Calculated properties

[HSE06 + SOC] Al₀.₇₅Ga₀.₂₅As₀.₃₇₅P₀.₄₃₇₅Sb₀.₁₈₇₅/Ge interface (substrate: Ge(110)): valence-band edge of Al₀.₇₅Ga₀.₂₅As₀.₃₇₅P₀.₄₃₇₅Sb₀.₁₈₇₅ above that of Ge = -0.903 eV, theoretical band gap Eg of Al₀.₇₅Ga₀.₂₅As₀.₃₇₅P₀.₄₃₇₅Sb₀.₁₈₇₅ = 1.616 eV, theoretical band gap Eg of Ge = 0.716 eV
[HSE06 + SOC] Ga₀.₄₃₇₅Al₀.₅₆₂₅N/Ga₀.₃₁₂₅Al₀.₆₈₇₅N interface (substrate: AlN(0001)) (remark: this method failed a lab check: barrier for holes): valence-band edge of Ga0.4375Al0.5625N above that of Ga0.3125Al0.6875N = 0.076 eV
[HSE06 + SOC] Al0.5625Ga0.4375As0.1875Sb0.8125/CdS0.375Se0.5Te0.125 on GaSb(110): valence-band edge of Al₀.₅₆₂₅Ga₀.₄₃₇₅As₀.₁₈₇₅Sb₀.₈₁₂₅ above that of CdS₀.₃₇₅Se₀.₅Te₀.₁₂₅ = 1.230 eV, theoretical band gap Eg of Al₀.₅₆₂₅Ga₀.₄₃₇₅As₀.₁₈₇₅Sb₀.₈₁₂₅ = 1.178 eV, theoretical band gap Eg of CdS₀.₃₇₅Se₀.₅Te₀.₁₂₅ = 1.361 eV
[a dielectric-dependent hybrid + SOC] β-Al0.75In0.5Ga0.75O3/β-AlGaO3 on β-Ga2O3(001) (remark: this method failed a lab check: barrier for holes): valence-band edge of β-Al₀.₇₅In₀.₅Ga₀.₇₅O₃ above that of β-AlGaO₃ = 0.241 eV
[a dielectric-dependent hybrid + SOC] NaTaO₃/Sr₀.₅Ca₀.₅Sn₀.₂₅Ti₀.₇₅O₃ interface (substrate: NaTaO₃(001)): valence-band edge of NaTaO₃ above that of Sr₀.₅Ca₀.₅Sn₀.₂₅Ti₀.₇₅O₃ = -0.288 eV, theoretical band gap Eg of NaTaO₃ = 4.481 eV, theoretical band gap Eg of Sr₀.₅Ca₀.₅Sn₀.₂₅Ti₀.₇₅O₃ = 4.018 eV
[HSE06 + SOC] In₀.₅Al₀.₄₃₇₅Ga₀.₀₆₂₅P/ZnSe interface (substrate: Ge(110)): valence-band edge of In₀.₅Al₀.₄₃₇₅Ga₀.₀₆₂₅P above that of ZnSe = 0.234 eV, theoretical band gap Eg of In₀.₅Al₀.₄₃₇₅Ga₀.₀₆₂₅P = 2.165 eV, theoretical band gap Eg of ZnSe = 2.319 eV
[a dielectric-dependent hybrid + SOC] LaY0.5Ga0.5O3/LaScO3 interface (substrate: LaY0.5Ga0.5O3(001)): valence-band edge of LaY0.5Ga0.5O3 above that of LaScO3 = 0.045 eV, theoretical band gap Eg of LaY0.5Ga0.5O3 = 6.672 eV, theoretical band gap Eg of LaScO₃ = 6.153 eV
[a dielectric-dependent hybrid + SOC] Ca0.5Pb0.5TiO3/KTa0.25Sb0.75O3 on KTa0.25Sb0.75O3(001): valence-band edge of Ca₀.₅Pb₀.₅TiO₃ above that of KTa₀.₂₅Sb₀.₇₅O₃ = 1.787 eV, theoretical band gap Eg of Ca₀.₅Pb₀.₅TiO₃ = 2.334 eV, theoretical band gap Eg of KTa₀.₂₅Sb₀.₇₅O₃ = 3.131 eV
[HSE06 + SOC] In0.0625Al0.125Ga0.8125N/In0.0625Al0.3125Ga0.625N on GaN(0001) (remark: this method failed a lab check: barrier for holes): valence-band edge of In₀.₀₆₂₅Al₀.₁₂₅Ga₀.₈₁₂₅N above that of In₀.₀₆₂₅Al₀.₃₁₂₅Ga₀.₆₂₅N = 0.092 eV
[a dielectric-dependent hybrid + SOC] KTaO₃/AgSb₀.₇₅Ta₀.₂₅O₃ interface (substrate: KTaO₃(001)): valence-band edge of KTaO3 above that of AgSb0.75Ta0.25O3 = -0.752 eV, theoretical band gap Eg of KTaO₃ = 3.775 eV, theoretical band gap Eg of AgSb0.75Ta0.25O3 = 1.882 eV
[a dielectric-dependent hybrid + SOC] AgNbO₃/KTaO₃ interface (substrate: KTaO₃(001)): valence-band edge of AgNbO₃ above that of KTaO₃ = 0.863 eV, theoretical band gap Eg of AgNbO₃ = 2.241 eV, theoretical band gap Eg of KTaO₃ = 3.775 eV
[HSE06 + SOC] Ga₀.₉₃₇₅In₀.₀₆₂₅N/Ga₀.₅Al₀.₅N interface (substrate: In₀.₁₂₅Al₀.₈₇₅N(0001)) (remark: this method failed a lab check: barrier for holes): valence-band edge of Ga0.9375In0.0625N above that of Ga0.5Al0.5N = 0.505 eV
[HSE06 + SOC] Ge/Al₀.₉₃₇₅In₀.₀₆₂₅As interface (substrate: GaAs(110)): valence-band edge of Ge above that of Al0.9375In0.0625As = 1.156 eV, theoretical band gap Eg of Ge = 0.711 eV, theoretical band gap Eg of Al0.9375In0.0625As = 1.897 eV
[HSE06 + SOC] MgS/Ga₀.₉₃₇₅Al₀.₀₆₂₅As interface (substrate: Ge(110)): valence-band edge of MgS above that of Ga0.9375Al0.0625As = -2.681 eV, theoretical band gap Eg of MgS = 4.534 eV, theoretical band gap Eg of Ga0.9375Al0.0625As = 1.378 eV
[a dielectric-dependent hybrid + SOC] PbZrO₃/Ca₀.₅Ba₀.₅HfO₃ interface (substrate: PbZrO₃(001)): valence-band edge of PbZrO3 above that of Ca0.5Ba0.5HfO3 = 1.190 eV, theoretical band gap Eg of PbZrO₃ = 3.495 eV, theoretical band gap Eg of Ca0.5Ba0.5HfO3 = 6.079 eV
[a dielectric-dependent hybrid + SOC] PbTiO₃/KSb₀.₅Nb₀.₅O₃ interface (substrate: SrTiO₃(001)): valence-band edge of PbTiO3 above that of KSb0.5Nb0.5O3 = 1.599 eV, theoretical band gap Eg of PbTiO₃ = 2.410 eV, theoretical band gap Eg of KSb0.5Nb0.5O3 = 4.954 eV